Crystal, System, Functional, Remark, Result
a free-standing (100) film of 8 cation layers cut from tetragonal (P42/nmc) HfO2, "indexed on a 3.6 × 3.6 × 5.2 Å cell, at -1.5% biaxial strain, bare", one-shot HSE06 on r²SCAN+rVV10 orbitals and geometries, "not checked against measurements; the film left that phase as it relaxed, and what it became depends on the search; the k-mesh can miss a band edge", ionisation energy (mean of both faces) 6.59 eV; electron affinity (mean of both faces) 1.28 eV; calculated band gap (counting any surface states) 5.31 eV
unsupported (001) nanosheet comprising 6 cationic layers of m-ZrO2 (P21/c), "1 HCl(ads) per side per cell, cell area 27 Å²", one-shot HSE06 on r²SCAN+rVV10 orbitals and geometries, not checked against measurements; sensitive to the arrangement of H; the k-mesh can miss a band edge, ionisation energy (face with the higher vacuum level) 8.07 eV; ionisation energy (face with the lower vacuum level) 8.03 eV; electron affinity (face with the higher vacuum level) 2.99 eV; electron affinity (face with the lower vacuum level) 2.96 eV; calculated band gap (counting any surface states) 5.07 eV